First-principles data

| crystal | space group | system | method | remark | result |
|---|---|---|---|---|---|
| β-Si3N4 | P63/m | vanadium (V, which isn't a vacancy) on Si's site | G0W0 from r2SCAN + r2SCAN relaxation energies | less sure for a partly filled d or f shell; the host's gap may be too narrow; not converged with the cell's size; not checked against measurements | transition level above valence band (+1/0) 1.76 eV |
| α-Al2O3 | R-3c | P on O's site, in its lowest form at each charge | HSE06 | not checked against measurements | transition level above valence band (+1/0) 3.68 eV; pressure coefficient of the transition level's height above the valence band (+1/0) 2 meV/GPa; pressure coefficient of the transition level's depth below the conduction band (+1/0) 49 meV/GPa |
| gallium nitride | - | Na(Ga) defect, lowest-energy structure taken separately for each charge | HSE06 | not checked against measurements | transition level above valence band (0/-1) 0.89 eV; pressure coefficient of the transition level's height above the valence band (0/-1) -3 meV/GPa; pressure coefficient of the transition level's depth below the conduction band (0/-1) 41 meV/GPa |
| one N atom replacing one O atom in a-InGaZnO4 at a reduced density of 5.53 g/cm³ | - | oxygen site, nearest neighbors in the defect-free cell: Ga 1.90 Å, Zn 2.02 Å, In 2.11 Å, Zn 2.12 Å | HSE06 | a learned potential made the glass; not checked against measurements, and a related check on crystals missed; one site in one model | transition level above valence band (+1/-1) 1.77 eV |
| MgO | Fm-3m | Ti on Mg's site, in its lowest form at each charge | r2SCAN | not checked against measurements | transition level above valence band (+1/0) 4.23 eV; pressure coefficient of the transition level's height above the valence band (+1/0) 9 meV/GPa; pressure coefficient of the transition level's depth below the conduction band (+1/0) 52 meV/GPa |
| cassiterite (tin dioxide) | - | vanadium substitutional on Sn | HSE06 | less sure for a partly filled d or f shell; the host's gap may be too narrow; this method missed its lab check | transition level above valence band (+1/0) 1.07 eV; transition level below conduction band (+1/0) 1.79 eV; transition level above valence band (0/-1) 2.72 eV; transition level below conduction band (0/-1) 0.14 eV |
| interstitial Ni inside the layer of free-standing monolayer GaSe | - | - | r2SCAN+rVV10 with spin–orbit coupling | such values missed their lab check | transition level above valence band (+1/0) 0.54 eV; transition level below conduction band (+1/0) 2.03 eV; transition level relative to the vacuum level (+1/0) -5.52 eV; transition level above valence band (0/-1) 2.61 eV; transition level below conduction band (0/-1) -0.04 eV; transition level relative to the vacuum level (0/-1) -3.45 eV |
| indium nitride | - | S(N) defect | r2SCAN with HSE06 band edges + a hydrogenic model with r2SCAN's band mass | an unsure finite-size correction; this method missed its lab check | transition level above valence band (+1/0) 0.67 eV; transition level below conduction band (+1/0) 0.01 eV |